First-principles data

Compound & Symmetry & Functional & Result \\
\hline
Ta$_{2}$CTe$_{2}$ & No. 164 & r2SCAN+rVV10 & field gradient Vzz (Te) -14.2 ×10²¹ V/m²; field gradient's asymmetry (Te) 0.00 \\
Sr3CrTi2O9 & C2/m & r2SCAN+U & field gradient Vzz (Cr) -8.04 ×10²¹ V/m²; field gradient's asymmetry (Cr) 0.03; quadrupole coupling size (Cr) 29.2 MHz; highest NQR line (Cr) 14.6 MHz; field gradient Vzz (Ti) -1.15 ×10²¹ V/m²; field gradient's asymmetry (Ti) 0.12 \\
Cs3AlBi2 & Ibam, No. 72 & r2SCAN+rVV10 & field gradient Vzz (Al) -0.09 ×10²¹ V/m²; field gradient's asymmetry (Al) 0.95; quadrupole coupling size (Al) 0.318 MHz; highest NQR line (Al) 0.085 MHz; field gradient Vzz (Bi) -44.9 ×10²¹ V/m²; field gradient's asymmetry (Bi) 0.22 \\
GaSiTe & R-3m & r2SCAN+rVV10 & field gradient Vzz (Te) -13.9 ×10²¹ V/m²; field gradient's asymmetry (Te) 0.00 \\